DFT results

compound; symmetry; case; functional; mean atomic volume [A^3/atom]
ordered Cd0.5Hg0.5S0.75Se0.25; Amm2, #38; -; Stillinger-Weber (force field); 26
ordered Ge0.5Si0.5C; P-6m2, #187; at 1.5 GPa; r²SCAN+rVV10; 14
In6GaAs7; R3m, #160; -; r²SCAN; 28
ordered ZnS0.25Se0.75; P3m1, #156; at 6 GPa; HSE06; 21
VNi6Bi; P4/mmm; -; N12; 12
β-hafnium molybdate; -; -; PBEsol; 13
nickel stannate (NiSnO3); R-3, #148; -; PBEsol; 11
ScYN2; Pmmn, #59; -; PBEsol; 13
ordered Ge0.5Si0.5O2; C222_1, #20; -; SevenNet-l3i5 (machine-learned potential); 15
AgCuSb; P4/nmm, #129; -; PET-MAD-S 1.6 (machine-learned potential); 19
Zr2RuIn; P4/mmm, #123; at 16 GPa; HSE06; 18
YInCu2Te4; P2/m, #10; -; PET-OMat-S (machine-learned potential); 28